First-principles data

Compound	Symmetry	Method	Remark	Result
TiMo4Al	C2/m	EAM (force field)	-	atomic volume 16.1 Å^3/atom
Mg2Hg4Se4TeS	Cm, no. 8	HSE06	doubtful: it includes the strain energy of another functional's geometry	ΔE_f -0.63 eV atom⁻¹
CaLaPTe	R3m	RPA@r2SCAN	doubtful: it includes the strain energy of another functional's geometry	ΔE_f -1.72 eV atom⁻¹
gallium aluminum telluride GaAl2Te3	C2/m, no. 12	HSE06+D3	-	atomic volume 31.5 Å^3/atom